Computed values

## BiTa$_3$O$_9$(10$\bar{2}$) slab (No. 11)
r2SCAN+rVV10 results
remark: about 0.7 eV more on a face of like energy
electron affinity at the semilocal level: 3.97 eV
semilocal IP: 7.38 eV